Calculated properties

KRh$_2$As$_2$ (I4/mmm, #139), (001) face | r²SCAN | γ$_{surf}$ 0.36 J/m2
ordered Mg$_{0.75}$Zn$_{0.25}$Se (I$\bar{4}$2m, #121) | r²SCAN | ionisation energy of a hydrogen-like donor 56.0 meV | orbit radius of a donor electron in the hydrogenic model 17.6 Å | static dielectric constant for point-charge screening 7.3
BaAu$_3$Bi$_3$ (P6$_3$/m, #176) | r²SCAN | shear modulus 14 GPa | elastic modulus 39 GPa
GaO (Imm2, #44), Ga interstitial (Ga$_{\mathrm{i}}$) | r2SCAN, against HSE06's band edges | donor ionization energy ΔE$_D$ from the conduction band edge 0.30 eV | distance of the deepest charge transition level from the closer band edge 0.30 eV
CsTaSBr$_4$ (C2, #5) | HSE06+D3 | net spin moment 0.00 μB/atom
Ba$_2$Zr$_3$VF$_{20}$ (P1, #1) | r²SCAN | ΔE$_f$ -3.92 eV/atom
cadmium dolomite (MgCd(CO$_3$)$_2$), (10$\bar{1}$4) face | r2SCAN+rVV10 | electron affinity E$_{ea}$ calculated with a semilocal XC functional 2.75 eV | semi-local DFT ionization potential (IP) 7.22 eV
Li$_7$Pb$_2$ (P$\bar{3}$m1, #164) | r²SCAN | compression modulus 26 GPa
Sc$_2$N (P$\bar{3}$m1, #164) | r²SCAN | mass density 3.57 g/cm3 | cohesive energy of the solid 5.70 eV/atom | D(E$_F$) 0.443 per eV per atom
Ni$_5$GeP (P4/mmm, #123) | GGA-PBEsol | mass density 8.43 g/cm3 | E$_{hull}$ (compound itself excluded from the hull) 4 meV atom⁻¹ | D(E$_F$) 0.63 per eV per atom
CaGa$_2$O$_4$ (Pna2$_1$, #33), substitutional Sb impurity at the Ca site (Sb$_{\mathrm{Ca}}$) | the study of a defect in HSE06 (with r2SCAN's lattice and size correction) | HSE06 depth of the defect's deepest level from the nearer band edge 1.63 eV
wurtzite-derived ZnSiN$_2$, (010) face, atoms: as cut | DD-RSH-CAM, as a correction to r2SCAN+rVV10 | DD-RSH-CAM ionization potential 7.15 eV | E$_{vac}$ − E$_{CBM}$ (DD-RSH-CAM) 1.54 eV
Bi6WO12 (R-3) | r2SCAN+rVV10, Reuss's bound at 300 K | r2SCAN Reuss-averaged bulk modulus at 300 K 75.2 GPa
LiSc$_4$Pt$_3$ (I4/mmm, #139), (105) face | r²SCAN | γ$_{surf}$ 1.41 J/m2
Ruddlesden-Popper Sr2TiO4 (I4/mmm), Bi on Ti's site | r2SCAN, against HSE06's band edges | donor ionization energy ΔE$_D$ from the conduction band edge 0.75 eV | distance of the deepest charge transition level from the closer band edge 0.75 eV
AlHf4N3 (P63/mmc), dilute Yb solute | r²SCAN | dilute heat of solution of Yb -1.06 eV | solution enthalpy ΔH$_{sol}$ of Yb at the solid solubility limit -0.44 eV | Yb impurity relaxation volume Ω$_{rel}$ 2.5 Å³